First-principles data

GdPdIn [P31m], neutral Pd vacancy (9-fold site), 27-atom cell / HSE / density of states within about 0.4 eV of the Fermi energy: 0.483 states/eV per atom / degree of spin polarisation around EF: -3.04 % / total spin moment ms of the cell: 67.54 μB / largest on-site spin moment: 7.217 μB
TlHClBr [Cm, No. 8], (010) surface plane, d_slab = 10.0 Å / HISS / EA: 2.15 eV
Ge3C2 [I-4m2, No. 119], neutral V(Ge) defect (site 4 of 4), periodic cell with 50 atoms / r²SCAN / density of states within about 0.4 eV of the Fermi energy: 0.002 states/eV per atom
Mg4IrPtSi2 [P-6m2, No. 187], (11-20) surface plane, d_slab = 6.3 Å / r²SCAN / mean nearest-neighbour distance: 2.572 Å / slab thickness d between the centres of the outermost atoms: 4.780 Å / shortest interatomic distance d_min: 2.297 Å
LaAuIn5 [P4/mmm, No. 123], Pb(In) defect (12-fold site), 1 out of 20 / SevenNet-l3i5 (machine-learned potential) / energy of substitution: 0.16 eV
TiNbVSn [F-43m, No. 216], (110) surface plane, d_slab = 4.5 Å / r²SCAN (remark: doubtful) / density of states within about 0.2 eV of the Fermi energy: 0.876 states/eV per atom / degree of spin polarisation around EF: 1.50 % / largest on-site spin moment: 2.006 μB
YPtGa4 [Cmcm, No. 63], (110) surface plane, d_slab = 12.2 Å / r²SCAN+SOC / work function Φ: 3.81 eV
Au5Cu, (100) film, ~10 Å thick, outermost Au replaced by Pd / BEEF-vdW / work function Φ: 5.16 eV